Computed values

Ba5Se4Te (I4/m, #87) (on the lattice of Sr5Se4Te) was studied in r2SCAN0, where its calculated direct band gap equals 3.163 eV.